DFT results

Formula & System & Functional & Remark & Result \\
\hline
gas-phase dissociative ionization e⁻ + MoCl5(NHtBu) → MoCl5⁺ + NHtBu + 2 e⁻ & - & B2GP-PLYP-D3(BJ)//ωB97X-D3(BJ) & not checked against measurements; the neutral has a lower form & thermodynamic energy threshold E_thr at 0 K 10.80 eV \\
wurtzite GaN containing 33.3 at.% yttrium relative to total cations & ε = +2% (biaxial), (0001) film, Ga32Y16N48 SQS supercell, collective wurtzite-to-wurtzite inversion via the layered-hexagonal geometry & HSE06 on r2SCAN+rVV10 geometries & not checked against measurements & energy barrier for polarization reversal 256.8 meV per formula unit \\
methylated amorphous SiO2 (a model of SiOCH), with 2.8 Si-CH3 and 1.4 OH per nm² & reaction O-H* + RuCp2 → O-Ru(C5H5)* + CpH (RuCp2 = bis(cyclopentadienyl)ruthenium) at a full inhibitor layer of bis(dimethylamino)dimethylsilane (bound by SiMe2(NMe2)2 + H* → SiC4H12N* + C2H7N; 0.7 per nm²), 1.45 nm² cell, gas at 10 Pa & transition-state theory on r2SCAN+rVV10 & not checked against measurements; one patch of a glass that a learned potential made; the slab may have a lower form; with estimated vibrations & base-10 logarithm of the product desorption rate constant in s⁻¹ at 250 °C 4.7; log10 of the reaction probability at 250 °C -24.5 \\
reaction Ni(CH3N(CH3)CH2C(CH3)O)(dmap)* → Ni(dmap)* + CH3N(CH3)CH2C(CH3)O* on Ni/Si-terminated NiSi(111) & dmap: 1-dimethylamino-2-propoxide & RPBE//rev-vdW-DF2 & the saddle has no imaginary mode on a rigid slab; the surface itself rearranges; further bonds break past the saddle & intrinsic activation energy of the surface step, from the adsorbed reactant 0.12 eV \\